First-principles data

PBEsol ΔSCF on r2SCAN+rVV10 geometries predicts that a surface Hf atom (bonded to 6 O, and to O of the adsorbate; 1.6 Å below the adsorbate-free surface's top heavy atom) beside the adsorbed product of the step O-H* + O-Ga(OH)2* → (O)2Ga(OH)* + H2O (earlier: GaMe3 binds at O-H and loses Me as CH4, then H2O replaces the grafted group's Me with OH, releasing CH4 (twice)) on hydroxylated m-HfO$_2$($\bar{1}$11) slab with 2.3 singly coordinated and 2.3 bridge-bonded OH groups per nm² of surface (areal coverage of 0.76 per square nanometer) (remark: its lab check passed, but had no case like this; the product may have lower forms; less sure for a transition metal in a compound) has a Hf 4f7/2 core-level shift with respect to the substrate line of 0.26 eV.